Calculated properties

Li2Ti3Pd2AuIn3 (space group I-4m2) by HSEsol -> electronic permittivity 21.91, lowest optical vibration at Γ 77 cm⁻¹, highest vibration at Γ, with the longitudinal shift 422 cm⁻¹
SrTi$_{2}$O$_{5}$ (strontium titanium oxide) (space group C2) by DFT-r2SCAN -> electronic permittivity 5.44, lowest optical vibration at Γ 85 cm⁻¹, highest vibration at Γ, with the longitudinal shift 831 cm⁻¹, lowest polar vibration 85 cm⁻¹, static birefringence 3.02
Hg$_{3}$MoO$_{4}$ (mercury molybdenum oxide) (space group C2/c) by DFT-r2SCAN -> electronic permittivity 7.78
NaSbSe$_{2}$ (space group R$\bar{3}$m) by DFT-r2SCAN -> electronic permittivity 10.63, lowest optical vibration at Γ 48 cm⁻¹, highest vibration at Γ, with the longitudinal shift 206 cm⁻¹, mean frequency of the polar vibrations 49 cm⁻¹